1. rock-salt TaC, (001) plane strained biaxially by -2.4%: PBEsol (remark: doubtful) E_strained − E_unstrained 36.43 meV per atom
2. NbMo₃S₈ (space group Imm2), -2.4% strain applied along the [100] axis: r2SCAN+rVV10 E_strained − E_unstrained 7.278 meV per atom, uniaxial normal stress (compression negative) -5.279 GPa
3. Ag₃Au₅ (space group I4/mmm), (110) plane strained biaxially by +2%: SevenNet-l3i5 (machine-learned potential) E_strained − E_unstrained 2.565 meV per atom, average in-plane normal stress (+ tensile, − compressive) 1.052 GPa
4. Ni3Au3Sn2 (space group R-3m), +1.5% biaxial strain in the (11-20) plane: PET-OMat-S (machine-learned potential) E_strained − E_unstrained 1.742 meV per atom, average in-plane normal stress (+ tensile, − compressive) 1.031 GPa
5. Ba₂TiSnO₆ (space group Amm2), +2.4% strain applied along the [001] axis: PBEsol+U E_strained − E_unstrained 4.828 meV per atom, uniaxial normal stress (compression negative) 4.613 GPa
6. Sn₂Si₃Ge₅ (space group I4̄m2), -2.4% strain along [110], no Poisson relaxation: PBEsol E_strained − E_unstrained 5.132 meV per atom, uniaxial normal stress (compression negative) -2.740 GPa
7. Al₂PAs (space group P4̄m2), shear strain of +1.5% between the [001] and [110] directions: PET-MAD-S 1.6 (machine-learned potential) E_strained − E_unstrained 0.750 meV per atom, tangential stress 0.798 GPa
8. SnBi₂Te₄ (space group I4̄m2), +1% strain applied along the [001] axis: MACE-MPA-0 (machine-learned potential) E_strained − E_unstrained 0.769 meV per atom, uniaxial normal stress (compression negative) 0.679 GPa
9. HfZrSe₄, 2D sheet, uniaxial Δa/a_0 = +3%, with a the shortest lattice vector: CHGNet 0.3.0+D3(BJ) (machine-learned potential) E_strained − E_unstrained 2.521 meV per atom, uniaxial membrane stress (negative in compression) 0.693 N/m
10. ZrNb2MoN4 (space group P-3m1), +1% biaxial strain in the (11-20) plane: PET-OMAD-S (machine-learned potential) E_strained − E_unstrained 4.162 meV per atom, average in-plane normal stress (+ tensile, − compressive) 5.972 GPa
11. CaZn₄Cu (space group Cmmm), (001) plane strained biaxially by -0.75%: PBEsol (remark: doubtful) E_strained − E_unstrained 1.051 meV per atom
12. Na₂GeO₃ (space group Cmc2₁), (001) plane strained biaxially by -3%: PET-OMat-S (machine-learned potential) E_strained − E_unstrained 9.303 meV per atom, average in-plane normal stress (+ tensile, − compressive) -3.486 GPa